r²SCAN gives GaAs in F-43m (in compression along [110], other stresses relaxed) a Ga-As bond length (most elongated or least shortened bond) under a compressive strain of 10% of 2.441 angstrom, a Ga-As bond length (most elongated or least shortened bond) under a compressive strain of 12% of 2.437 angstrom and a Ga-As bond length (most elongated or least shortened bond) under a compressive strain of 14% of 2.434 angstrom.